DFT results

With r2SCAN+rVV10, we obtain for Mg/Si co-substituted wurtzite Al$_{0.67}$Sc$_{0.33}$N with cation-site fractions of 2.08% Mg and 2.08% Si (stress-free, one quasi-random Al30Sc16SiMgN48 cell, single domain) (remark: not checked against measurements) an e$_{33}$ of 2.51 C/m², an e$_{31}$ of -0.73 C/m², an e$_{15}$ of -0.25 C/m² and an e$_{31}$,f of -2.33 C/m². Calculations on polar orthorhombic (Pca21) Hf0.5Zr0.5O2 with Zn on 3.12% of the cation sites and W on 3.12% of the cation sites (stress-free, one quasi-random Hf15Zr15ZnWO64 cell, single domain, axis 1 the long one and 3 along the polarization as counted from fluorite) with r2SCAN (remark: not checked against measurements) yield an e$_{33}$ of -1.58 C/m², an e$_{31}$ of -2.60 C/m², an e$_{32}$ of -1.85 C/m², an e$_{15}$ of -0.40 C/m² and an e$_{24}$ of 0.62 C/m².